crystal  system  functional  remark  transition-state energy referenced to the vapor-phase reactant [eV]
Rh(hfac)(CO)2(ads) → Rh(CF3C(O)CC(CF3)O)(CO)2(ads) + H(ads) on Rh(111) bearing 11.4 Al atoms per square nanometre  1.57 nm² cell, hfac: hexafluoroacetylacetonate  optB88-vdW//rev-vdW-DF2  the same calculation in rev-vdW-DF2 missed its lab check on clean surfaces' barriers; the layer has a lower arrangement that the search missed; the surface itself rearranges; the layer rearranges into a higher form than its reference, and a lower one may exist; the search may have missed a lower arrangement of the layer  -3.28